Computed values

Formula, Space group, Theory, Result
C8H6Br2CuN2, C2/m, r2SCAN+rVV10, nearest neighbours (C–H) 1.08 Å; nearest neighbours (C–N) 1.32 Å; nearest neighbours (Cu–N) 2.05 Å; nearest neighbours (Cu–Br) 2.39 Å
Zr4CuAl, P4/mcc, r2SCAN, net moment 0.09 μB per atom
Y3AgGa3, C2/m, r2SCAN, energy of formation -0.66 eV per atom
Sr2RhIrIn4, Amm2, r2SCAN, states at Fermi level with spin-orbit coupling 0.50 per eV per atom